DFT results

| compound | space group | case | functional | V/N [Å³ per atom] |
|---|---|---|---|---|
| CoMnO8W2 | P2, no. 3 | - | CHGNet 0.3.0 (machine-learned potential) | 11.9 |
| BN3Zn3 | P4/mmm, no. 123 | - | rVV10 | 10.9 |
| ordered AlP0.5As0.25Sb0.25 | Pmm2, no. 25 | - | PBEsol | 23.0 |
| BiCuH4 | Cmmm, no. 65 | under 4 GPa | LDA | 10.1 |
| ordered Sn0.75Ge0.25O2 | P2, no. 3 | +1% uniaxial deformation along [010] | PBE | 12.0 |
| CoTe2Zn | P-4m2, no. 115 | +1.5% equibiaxial strain in (001) | PBEsol | 25.7 |
| ordered Mg0.5Cd0.5SnO3 | R3, no. 146 | -0.75% equibiaxial strain in (10-10) | SevenNet-0 (machine-learned potential) | 12.5 |
| GeNiPtSi | Pm, no. 6 | -1.5% equibiaxial strain in (010) | MACE-MPA-0 (machine-learned potential) | 14.4 |
| orthorhombic magnesium germanium nitride | - | +3% equibiaxial strain in (001) | PBEsol | 12.2 |
| CaSi2Sn2Zr | Imm2, no. 44 | - | PBE | 23.8 |
| CrVO4-type titanium orthosilicate | - | - | SevenNet-0 (machine-learned potential) | 11.3 |
| hafnium ditelluride | P-3m1, no. 164 | - | PBE+D3(BJ) | 28.6 |
| Si5Sn | Imm2, no. 44 | - | optB86b-vdW | 22.4 |
| spinel cadmium aluminate | - | - | MACE-MPA-0 (machine-learned potential) | 10.8 |
| ordered Si0.5Ge0.5 | P3m1, no. 156 | - | revPBE | 22.4 |
| AgCu5Sn2 | Pm, no. 6 | - | SevenNet-0 (machine-learned potential) | 15.3 |